Q: What does ωB97X-D3(BJ) give for gaseous RhI2⁺ (triplet, rearranged, cation of: rhodium diiodide)?
A: The minimum interatomic separation between Rh and I is 2.653 angstrom and the angle between two Rh–I bonds is 61 °.